[LDA on r2SCAN+rVV10 geometries] a shorted capacitor of wurtzite AlN (0001) between HfN(110) electrodes, 8 cation planes thick, rock-salt HfN strained to fit the film, abrupt single-domain model (remark: the same calculation in r2SCAN+rVV10 missed its lab check; includes any change in the interface's bonding): Φn(P away from electrode) − Φn(P toward electrode) = 1.02 eV
[DFT-HSE06] cross-layer Te_SV_S complex in suspended monolayer 2H-MoS2: q at EF = E_VBM + Eg/2 = 0.00 e, most positive thermodynamically stable charge = 0.00 e, smallest stable q (signed) = -1 e
[PBEsol ΔSCF on r2SCAN+rVV10 geometries] bare Rh(111), Ti atom (bonded to 4 O, and to Rh of the surface) of intact adsorbed Ti(OMe)4, coverage 1.01 per nm² (remark: not checked against measurements; less sure for a transition metal in a compound): core-level Ti 2p3/2 binding-energy shift (relative to Ti bonded to 4 O in gaseous Ti(OMe)4, after adding the adsorbate-free surface's work function) = -1.77 eV
[rev-vdW-DF2] the reaction CH3CH2OH* → CH3CH2O* + H* on Ir(111) precovered with 1.9 (EtCp) per nm², 1.61 nm² cell (remark: this method missed its lab check on clean surfaces' barriers; any barrier to entering the layer is left out): TS energy vs. gas-phase reactant = 0.02 eV
[DFT-PBEsol] NH2/NH-terminated β-Si3N4(10-10) (4.5 NH2 nm⁻², 4.5 NH nm⁻²), band of the symmetric N-H stretch of hydrogen-bonded NH2 bonded to Si (6 modes per cell) at the reacting site before the step N-H* + HfCl4 → N-HfCl3* + HCl, 1.3 nm² cell: average length of the stretching bonds = 1.032 Å
[B2GP-PLYP-D3(BJ)//ωB97X-D3(BJ)] the gas-phase dissociative ionization e⁻ + ScCl2(OtBu) → ScCl(OtBu)⁺ + Cl + 2 e⁻ (remark: not checked against measurements): thermodynamic threshold energy at 0 K = 11.46 eV
[DFT-HSE06] 3C-SiC (F-43m), Pd interstitial defect (Pd_i), in the lowest form on its migration path (remark: not checked against measurements): relaxation volume in charge state +1 with the Fermi level at the valence band maximum = 18.4 Å3, relaxation volume at charge +1, Fermi level at the bottom of the conduction band = 17.9 Å3
[transition-state theory with Eckart tunneling on r2SCAN-D4//ωB97X-D3(BJ)] protonolysis reaction TaH2Cl3(g) + H2(g) → TaH3Cl2(g) + HCl(g) (remark: the same calculation in ωB97M-V missed its lab check on rates): log10(k∞/cm³ molecule⁻¹ s⁻¹) at 100 °C = -31.1, log10(k∞/cm³ molecule⁻¹ s⁻¹) at 200 °C = -26.9, log10(k∞/cm³ molecule⁻¹ s⁻¹) at 300 °C = -24.1, log10(k∞/cm³ molecule⁻¹ s⁻¹) at 400 °C = -22.2
[rev-vdW-DF2] amorphous InGaZnO4 slab bearing 6.9 OH per square nanometer of surface, band of the Ga-O stretch of O bonded to Ga and Mo (mixed with the Mo-O stretch of O bonded to Ga and Mo; one mode per cell) at the reacting site before the step O-MoO2Cl* + H2O → O-MoO2(OH)* + HCl (earlier: MoO2Cl2 binds at O-H and loses Cl as HCl), 1.2 nm² cell (remark: such values missed their lab check in r2SCAN+rVV10; one small patch, and a learned potential made the glass; less sure, as it couples to atoms that were held): harmonic frequency = 463 cm-1
[DFT-r2SCAN] cuprite (Cu2O), Cl atom occupying an O lattice site (ClO), net spin 1 μB at charge 0 and 0 μB at charge -1, in a metastable form at charge -1 (remark: it has rearranged away from the named sites; one charge is never the lowest (negative U); such energies were too low in their lab check): vertical absorption energy for exciting an electron from the defect at charge -1 to the conduction band = 0.31 eV, vertical transition energy for radiative hole capture, initial charge state -1 = 0.48 eV, vertical optical transition energy for hole ionization at q = 0 = 0.77 eV
[DFT-HSE06] alpha-quartz GeO2 (P3_121), Ge-site vacancy (VGe), net spin 1 μB at charge -3 and 0 μB at charge -4 (remark: one charge is never the lowest (negative U); an unsure charge correction; one vibration describes it poorly; such values missed their lab check): effective phonon frequency ħΩ for charge state -3 in the -3/-4 configuration coordinate diagram = 16 meV, S (q = -4, from the q = -3 geometry) = 47, effective phonon frequency ħΩ for charge state -4 in the -3/-4 configuration coordinate diagram = 27 meV
[DFT-HSE06] Zn_Hf point defect close to the interface of amorphous HfO2 on amorphous InGa3Zn2O8, 0.1 Å into the amorphous InGa3Zn2O8 from interface 1, at a site bonded to 6 O (remark: one site in one model; shallow levels aren't counted; includes a wider rearrangement of the stack; its depth differs with its charge): stable charge state q at EF = EV (amorphous InGa3Zn2O8) = 2 e, stable charge state with the Fermi level at the conduction band minimum of a-InGa3Zn2O8 = -2 e